Simulation summary

RuWCo2 (P2/m), (4+4) SL; PET-OMat-S (machine-learned potential); G_Hill: 102.8 GPa; modulus of elasticity (Hill average): 271.3 GPa; ν (Hill average): 0.319; polycrystalline longitudinal elastic wave velocity vl: 5.402 km/s; polycrystalline transverse sound velocity: 2.785 km/s; θD^el: 398.8 K
gallium (Ga) (Cmcm); SOGGA; D(E) averaged from about 0.4 eV below to about 0.4 eV above EF: 0.345 states/eV per atom